At the r2SCAN meta-GGA level, the Cl_O defect in amorphous InGaZnO₄ (O site with Ga–O = 1.82 Å and In–O = 2.10, 2.11 Å before defect formation) (remark: a learned potential made the glass; not checked against measurements; one site in one model) shows an E_CBM - E(+/-) of -0.96 eV.
At the HISS level, O interstitial in amorphous In-Ga-Zn-O (In:Ga:Zn = 1:3:6) (at a site where it rests at charge 0 as a peroxide ion, with O bonded to Zn at 2.04 Å, In at 2.27 Å, Zn at 2.34 Å, and O bonded to Zn at 1.99 Å, Zn at 2.12 Å) (remark: a learned potential made the glass; not checked against measurements, and a related check on crystals missed; a single hole may be bound too weakly; one site in one model) shows an E_CBM - E(0/-) of 1.19 eV, an E_CBM - E(-/2-) of 1.78 eV, an E(0/-) - E_VBM of 2.24 eV and an E(-/2-) - E_VBM of 1.64 eV.
At the r2SCAN meta-GGA level, the N_O defect in amorphous In₂O₃ (at the oxygen site with four indium nearest neighbours at 2.15, 2.17, 2.20 and 2.33 Å prior to defect formation) (remark: a learned potential made the glass; not checked against measurements, and a related check on crystals missed; a single hole may be bound too weakly; one site in one model) shows an E_CBM - E(+/0) of 0.61 eV, an E_CBM - E(0/-) of 0.20 eV, an E(+/0) - E_VBM of 0.38 eV and an E(0/-) - E_VBM of 0.79 eV.
At the r2SCAN meta-GGA level, F-doped amorphous In-Ga-O (one F_O, In:Ga = 2:1) (fourfold O site in the pristine host, with Ga at 1.90 Å and In at 2.14, 2.20 and 2.43 Å) (remark: a learned potential made the glass; not checked against measurements; one site in one model; includes a lasting rearrangement of the glass) shows an E_CBM - E(+/-) of -1.88 eV.
According to DD-PBE0, N on O's site in amorphous In-Ga-Zn oxide (In:Ga:Zn = 5:1:6) (at an O site originally bonded to Zn at 1.97 Å, In at 2.05 Å, In at 2.12 Å, Zn at 2.33 Å) (remark: a learned potential made the glass; not checked against measurements, and a related check on crystals missed; one site in one model) has an E_CBM - E(+/-) of 0.97 eV and an E(+/-) - E_VBM of 1.94 eV.
At the DD-PBE0 level, a single Cl-for-O substitution in an amorphous oxide with cation composition In:Ga:Zn = 2:2:1 (fourfold O site in the pristine host, with Zn at 1.91 Å and In at 2.14, 2.18 and 2.25 Å) (remark: a learned potential made the glass; not checked against measurements; one site in one model) shows an E_CBM - E(+/-) of -0.35 eV.
At the HSE06 (relaxed in HSE06) level, interstitial O in amorphous In-Zn oxide (In:Zn = 2:1) (at a site where it rests at charge 0 as a peroxide ion, with O bonded to In at 2.17 Å, In at 2.18 Å, and O bonded to In at 2.14 Å, In at 2.26 Å) (remark: a learned potential made the glass; not checked against measurements, and a related check on crystals missed; one site in one model) shows an E_CBM - E(-/2-) of 0.98 eV and an E(-/2-) - E_VBM of 1.08 eV.
At the DD-PBE0 level, N-doped amorphous Ga-Zn-O (one N_O, Ga:Zn = 5:1) (4-fold O site, pre-defect distances 1.90/1.92 Å to Ga and 2.01/2.12 Å to Zn) (remark: a learned potential made the glass; not checked against measurements, and a related check on crystals missed; a single hole may be bound too weakly; one site in one model) shows an E_CBM - E(+/0) of 1.90 eV, an E_CBM - E(0/-) of 2.31 eV, an E(+/0) - E_VBM of 2.79 eV and an E(0/-) - E_VBM of 2.38 eV.